| Formula | Symmetry | Theory | Result |
|---|---|---|---|
| Cs₆CaV₂O₈Te | #164 | r2SCAN | average volume per atom 28.8 Å^3/atom |
| LiNdS2 | R-3m | r2SCAN+rVV10 | incompressibility 49 GPa |